Simulation summary

Formula & Symmetry & System & Method & Result \\
\hline
Nb₅HfCN₅ & P3m1 & - & MACE-MPA-0 (machine-learned potential) & volume 11 Å³ per atom \\
CuSn₇O₈ & Cm & - & rev-vdW-DF2 & largest spin moment on one atom 0.342 μB \\
CoMnAs₆P₂ & P-31c & - & GGA-PBE & volume 17 Å³ per atom \\
TaSi3C4 & P3m1 & - & PET-MAD-S 1.6 (machine-learned potential) & formation energy -0.2 eV per atom \\
InScO₃ & P6₃/mmc & - & B3LYP & theoretical band gap 3.7 eV \\
Zn₂PH & P-6m2 & at a pressure of 6 GPa & WC & theoretical band gap 0.0 eV \\
GaSn & P6₃mc & - & GGA-PBE & formation energy 0.2 eV per atom \\
ordered InTe₀.₅S₀.₅ & Fmmm & - & r²SCAN & volume 30 Å³ per atom \\